formula  case  theory  remark  energy of molecular adsorption, with negative values meaning bound [eV]
bare Cu(111) slab  phenol adsorbed, surface cell area 0.88 nm²  rev-vdW-DF2//r2SCAN+rVV10  this method missed its lab check on desorption  -0.66
a-Si3N4 surface bearing 4.3 NH2 groups and 4.3 NH groups per nm²  tricarbonyl(trimethylenemethane)ruthenium adsorbed on a full inhibitor layer of benzotriazole (bound by benzotriazole + NH2* → C6H4N3* + NH3; 3.4 per nm²), less one molecule per cell,, surface cell area 1.16 nm²  ωB97M-V//r2SCAN+rVV10  not checked against measurements; one patch of a glass that a learned potential made; the slab has a lower form  -0.82
bare Ru(0001) slab  H2O adsorbed on a full inhibitor layer of butylphosphonic acid (bound by BuPO3H2 → PC4H10O3* + ½ H2; 5.7 per nm²), surface cell area 1.57 nm²  r2SCAN+rVV10  this method missed its lab check on layers' densities and losses; includes a rearrangement of the surface  -0.61
amorphous Al2O3 surface with an OH density of 7.2 nm⁻²  Mo(CO)6 adsorbed on a full inhibitor layer of ethanethiol (bound by EtSH + OH* → C2H5S* + H2O; 4.5 per nm²), surface cell area 1.11 nm²  optB88-vdW//r2SCAN+rVV10  not checked against measurements; one patch of a glass that a learned potential made; the slab has a lower form  -0.60
methylated amorphous SiO2 (a model of SiOCH), with 2.8 Si-CH3 and 1.4 OH per nm²  H2 adsorbed on a full inhibitor layer of CF3COOH (bound by CF3COOH + OH* → C2O2F3* + H2O; 0.7 per nm²), 1.45 nm² cell  rev-vdW-DF2//r2SCAN+rVV10  r2SCAN+rVV10 missed its lab check on layers' densities and losses; one patch of a glass that a learned potential made; the slab may have a lower form  -0.10
bare Mo(110) slab  Mo(CO)6 adsorbed on a full inhibitor layer of butanethiol (bound by BuSH → C4H9S* + ½ H2; 5.9 per nm²), less one molecule per cell,, surface cell area 1.54 nm²  r2SCAN+rVV10  not checked against measurements  -0.51
bare W(110) slab  HfCl4 adsorbed on a full inhibitor layer of N,N-dimethylaniline (bound by PhNMe2 → C8H10N* + ½ H2; 2.0 per nm²), less one molecule per cell,, surface cell area 1.48 nm²  r2SCAN+rVV10  not checked against measurements  -3.53
bare TiSi2(001) in the C54 phase  MoCl5 adsorbed on a full inhibitor layer of trimethoxy(propyl)silane (bound by Si(nPr)(OMe)3 → SiC5H13O2* + CH3O*; 1.3 per nm²), less one molecule per cell,, surface cell area 1.57 nm²  r2SCAN+rVV10  not checked against measurements; the slab has a lower form  -8.01
Cl-terminated Si(100)-(2×1), one Cl per surface dimer atom  (dimethylamino)trimethylsilane adsorbed, surface cell area 1.18 nm²  rev-vdW-DF2//r2SCAN+rVV10  not checked against measurements  -0.44
bare TiN(100)  tricarbonyl(trimethylenemethane)ruthenium adsorbed on a full inhibitor layer of ethanol (bound by EtOH → C2H5O* + ½ H2; 6.7 per nm²), less one molecule per cell,, 1.78 nm² cell  optB88-vdW//r2SCAN+rVV10  not checked against measurements  -0.75
a-MoO3 surface (4.1 OH nm⁻²) representing the native oxide of molybdenum  MoO2Cl2 adsorbed on a full inhibitor layer of 3-hexyne (bound by hexyne + H* → C6H11*; 2.7 per nm²), surface cell area 1.46 nm²  HSE06-D3(BJ)//r2SCAN+rVV10  not checked against measurements; one patch of a glass that a learned potential made  -0.73
amorphous HfO2 with 6.7 OH per nm²  trimethoxy(phenyl)silane adsorbed, 1.19 nm² cell  HSE06-D3(BJ)//r2SCAN+rVV10  not checked against measurements; includes a surface proton's move; one patch of a glass that a learned potential made  -1.85